formula  case  functional  remark  energy of the L valley above the CBM (undoped) [eV]  doping-induced shift of the L valley relative to the conduction band edge [eV]
Ge-site-doped SiGe (F-43m) with 7.3×10²⁰ Pb atoms per cm³ (3.12% of that sublattice)  ordered alloy supercell, periodic charge-neutral doping, pristine r2SCAN lattice constants, SOC not included  TASK on r2SCAN geometries  not checked against measurements  0.541  0.009
GaAs (F-43m) with Si on 3.7% of the Ga sites (8.1×10²⁰ cm⁻³)  periodic array of neutral dopants, at the undoped r2SCAN lattice, no spin-orbit coupling  TASK on r2SCAN geometries  not checked against measurements  0.337  0.002
Ga-site-doped GaAs (F-43m) with 6.9×10²⁰ Be atoms per cm³ (3.12% of that sublattice)  neutral dopants on a regular lattice, r2SCAN cell of the dopant-free crystal, SOC off  HSE06 on r2SCAN geometries  not checked against measurements  0.411  -0.016
Si-site-doped SiGe (F-43m) with 7.3×10²⁰ Al atoms per cm³ (3.12% of that sublattice)  ordered alloy supercell, periodic charge-neutral doping, pristine r2SCAN lattice constants, SOC not included  r2SCAN  not checked against measurements  0.421  0.020
GaAs (F-43m) with S on 1.56% of the As sites (3.4×10²⁰ cm⁻³)  periodic array of neutral dopants, at the undoped r2SCAN lattice, no spin-orbit coupling  LAK on r2SCAN geometries  not checked against measurements  0.271  0.092
crystalline SiGe (F-43m) containing 6.25 Ga_Si impurities per hundred Si sites (1.5×10²¹ cm⁻³)  ordered alloy supercell, periodic charge-neutral doping, pristine r2SCAN lattice constants, SOC not included  LAK on r2SCAN geometries  not checked against measurements  0.451  0.017
As-site-doped GaAs (F-43m) with 3.4×10²⁰ Bi atoms per cm³ (1.56% of that sublattice)  neutral dopants on a regular lattice, r2SCAN cell of the dopant-free crystal, SOC off  r2SCAN  not checked against measurements  0.410  -0.004
GaAs (F-43m) with Al on 6.25% of the Ga sites (1.4×10²¹ cm⁻³)  periodic array of neutral dopants, at the undoped r2SCAN lattice, no spin-orbit coupling  TASK on r2SCAN geometries  not checked against measurements  0.340  -0.042
Si-site-doped SiGe (F-43m) with 7.3×10²⁰ B atoms per cm³ (3.12% of that sublattice)  ordered alloy supercell, periodic charge-neutral doping, pristine r2SCAN lattice constants, SOC not included  TASK on r2SCAN geometries  not checked against measurements  0.541  -0.034
SiGe (F-43m) with Sb on 6.25% of the Si sites (1.5×10²¹ cm⁻³)  ordered alloy, periodic array of neutral dopants, at the undoped r2SCAN lattice, no spin-orbit coupling  LAK on r2SCAN geometries  not checked against measurements  0.450  -0.003
Si-site-doped SiGe (F-43m) with 2.2×10²⁰ Ga atoms per cm³ (0.926% of that sublattice)  ordered alloy supercell, periodic charge-neutral doping, pristine r2SCAN lattice constants, SOC not included  LAK on r2SCAN geometries  not checked against measurements  0.451  0.000
Si-site-doped SiGe (F-43m) with 7.3×10²⁰ Pb atoms per cm³ (3.12% of that sublattice)  ordered alloy supercell, periodic charge-neutral doping, pristine r2SCAN lattice constants, SOC not included  LAK on r2SCAN geometries  not checked against measurements  0.451  0.003
SiGe (F-43m) with P on 6.25% of the Si sites (1.5×10²¹ cm⁻³)  ordered alloy, periodic array of neutral dopants, at the undoped r2SCAN lattice, no spin-orbit coupling  r2SCAN  not checked against measurements  0.421  -0.047
SiGe (F-43m) with C on 1.56% of the Si sites (3.7×10²⁰ cm⁻³)  ordered alloy, periodic array of neutral dopants, at the undoped r2SCAN lattice, no spin-orbit coupling  r2SCAN  not checked against measurements  0.421  -0.077
crystalline GaAs (F-43m) containing 6.25 Be_Ga impurities per hundred Ga sites (1.4×10²¹ cm⁻³)  neutral dopants on a regular lattice, r2SCAN cell of the dopant-free crystal, SOC off  TASK on r2SCAN geometries  not checked against measurements  0.340  -0.056
crystalline GaAs (F-43m) containing 6.25 Si_As impurities per hundred As sites (1.4×10²¹ cm⁻³)  neutral dopants on a regular lattice, r2SCAN cell of the dopant-free crystal, SOC off  TASK on r2SCAN geometries  not checked against measurements  0.340  -0.084
crystalline SiGe (F-43m) containing 6.25 Sb_Ge impurities per hundred Ge sites (1.5×10²¹ cm⁻³)  ordered alloy supercell, periodic charge-neutral doping, pristine r2SCAN lattice constants, SOC not included  TASK on r2SCAN geometries  not checked against measurements  0.541  0.040
SiGe (F-43m) with Bi on 1.56% of the Si sites (3.7×10²⁰ cm⁻³)  ordered alloy, periodic array of neutral dopants, at the undoped r2SCAN lattice, no spin-orbit coupling  HSE06 on r2SCAN geometries  not checked against measurements  0.427  -0.012
Ge-site-doped SiGe (F-43m) with 8.7×10²⁰ Sb atoms per cm³ (3.7% of that sublattice)  ordered alloy supercell, periodic charge-neutral doping, pristine r2SCAN lattice constants, SOC not included  LAK on r2SCAN geometries  not checked against measurements  0.451  0.012
crystalline GaAs (F-43m) containing 6.25 C_As impurities per hundred As sites (1.4×10²¹ cm⁻³)  neutral dopants on a regular lattice, r2SCAN cell of the dopant-free crystal, SOC off  HSE06 on r2SCAN geometries  not checked against measurements  0.414  0.188
Ge-site-doped SiGe (F-43m) with 3.7×10²⁰ Bi atoms per cm³ (1.56% of that sublattice)  ordered alloy supercell, periodic charge-neutral doping, pristine r2SCAN lattice constants, SOC not included  HSE06 on r2SCAN geometries  not checked against measurements  0.427  0.011
As-site-doped GaAs (F-43m) with 6.9×10²⁰ Si atoms per cm³ (3.12% of that sublattice)  neutral dopants on a regular lattice, r2SCAN cell of the dopant-free crystal, SOC off  r2SCAN  not checked against measurements  0.409  -0.028
Ge-site-doped SiGe (F-43m) with 7.3×10²⁰ C atoms per cm³ (3.12% of that sublattice)  ordered alloy supercell, periodic charge-neutral doping, pristine r2SCAN lattice constants, SOC not included  r2SCAN  not checked against measurements  0.421  -0.029
Ge-site-doped SiGe (F-43m) with 8.7×10²⁰ Sn atoms per cm³ (3.7% of that sublattice)  ordered alloy supercell, periodic charge-neutral doping, pristine r2SCAN lattice constants, SOC not included  r2SCAN  not checked against measurements  0.421  0.015